Simulation summary

r²SCAN predicts that ScCo2Al (Pmma) has a density of states at the Fermi level of 0.65 per eV per atom.
r²SCAN gives Pt9CoMg2 (P4/mmm) a density of states at the Fermi level of 0.76 per eV per atom.
r²SCAN predicts that GaPt2LaGe (P4/nmm) has a density of states at the Fermi level of 0.54 per eV per atom.
r²SCAN gives Cd3Dy (Cmcm) a density of states at the Fermi level of 0.44 per eV per atom.
r²SCAN predicts that Zn16PdSc2 (R3m) has a density of states at the Fermi level of 0.34 per eV per atom.
r²SCAN predicts that GaMg3Sr4 (P4/mmm) has a density of states at the Fermi level of 0.75 per eV per atom.
r²SCAN predicts that In3Rh4Mg (I4/mmm) has a density of states at the Fermi level of 0.16 per eV per atom.
r²SCAN gives Y2Pd2Ag (P4/mbm) a density of states at the Fermi level of 0.53 per eV per atom.